Calculated properties

With r2SCAN, we obtain for the polar Pca2₁ phase of Hf0.5Zr0.5O2 with 6.25 cat.% Ge and 6.25 cat.% Ti (stress-free, one quasi-random Hf14Zr14Ge2Ti2O64 cell, uniform polarization reversal with the polar and spacer layers swapping roles) (remark: not checked against measurements; another path to the same state is lower) a ferroelectric switching barrier of 13.8 meV per formula unit.

Calculations on the band of the Al-O stretch of O bonded to Al, C and two Mo (mixed with the skeletal bend at O bonded to Al, C and two Mo; skeletal bend at Mo bonded to Al, 10 Mo and O; the higher in wavenumber of 2 such; one mode per cell) at the reacting site after the step AlMe2(OiPr) → AlMe(OiPr)* + Me* on bare Mo(110) (1.1 nm² cell) with rev-vdW-DF2 (remark: the product may have lower forms) yield a bond length averaged over the stretching bonds of 1.896 angstrom.

With ωB97M-V//ωB97X-D3(BJ), we obtain for the reactant complex of the gas-phase ligand exchange SiF4 + Si(CH3)3(N(CH3)2) → SiF3N(CH3)2 + SiF(CH3)3 (singlet) (remark: not checked against measurements) a relative enthalpy at 298 K (vs. separated reactants) of -35.2 kJ mol⁻¹.

With RPBE on r2SCAN geometries, we obtain for the Pd(Nb) defect in NbN [#187] (remark: not checked against measurements) a heat of solution of palladium (references: bulk Pd and bulk Nb) of 3.66 eV.